First-principles data

We ran optB88-vdW on As2PSb3Sc6 [C2/m] (remark: doubtful: it includes the strain energy of another functional's geometry) and found that its formation energy is -1.2 eV/atom.